First-principles data

Q: What does HSE06 hybrid DFT give for β-CsBiS₂?
A: The calculated widest gap in the density of states around E_F is 2.347 eV and the calculated highest occupied to lowest unoccupied eigenvalue gap is 2.347 eV.
As measured, it has a band gap of 1.43 eV (β, CsSbS2 type).

Q: What does DFT-LDA give for Rb on the K site (site 1 of 2) in monoclinic K2PbZrSe4 (P2/m, No. 10) (1 of 8 replaced)?
A: The calculated widest gap in the density of states around E_F is 0.391 eV and the calculated highest occupied to lowest unoccupied eigenvalue gap is 0.391 eV.